DFT results

1. (0001) surface of β-Si<sub>3</sub>N<sub>4</sub> bearing 6.0 NH<sub>2</sub> and 6.0 NH per square nanometer, band of the Si-N stretch of NH2 bonded to Si (mixed with the motion of the slab's own bonds; the higher in wavenumber of 2 such; 2 modes per cell) at the reacting site before the step N-H* + N-Hf(NH2)3* → (N)2Hf(NH2)2* + NH3 (earlier: HfCl4 binds at N-H and loses Cl as HCl, then NH3 replaces the grafted group's Cl with NH2, releasing HCl (three times)), 1.5 nm² cell: r2SCAN+rVV10 (remark: not checked against measurements; less sure, as it couples to atoms that were held) infrared intensity (per cell, field normal to the surface) 72 km/mol